{"formula": "rhombohedral Co₃Fe₆LuY₂", "sg": "R3̄m", "xc": "N12", "remark": "doubtful: it includes the strain energy of another functional's geometry", "ΔH_mix relative to LuY₂Fe₉ (R3̄m) and LuY₂Co₉ (R3̄m) [meV atom⁻¹]": -1.557}